Simulation summary

## NOsRe3 in Pmm2
r2SCAN meta-GGA results
cell volume per atom: 13 A^3/atom